Calculated properties

1. MnPt2Al4 (space group R-3m), neutral Mn-on-Al antisite (11-fold site), 28-atom cell: r²SCAN mean outward shift of the defect site's first shell of neighbours 0.006 Å, largest shift of a host atom 0.082 Å
2. ZnTiN2 (space group I-42d), neutral Zn-on-Ti antisite, 40-atom cell: r²SCAN mean outward shift of the defect site's first shell of neighbours 0.079 Å, largest shift of a host atom 0.084 Å
3. BaPd2PAs (space group I4/mmm), neutral As vacancy, 30-atom cell: r²SCAN mean outward shift of the defect site's first shell of neighbours 0.007 Å, largest shift of a host atom 0.541 Å
4. monoclinic Ga8N7P (space group Cm), V_Ga (q = 0) (site 3 of 6), supercell of 32 atoms: r²SCAN mean outward shift of the defect site's first shell of neighbours -0.624 Å, largest shift of a host atom 1.872 Å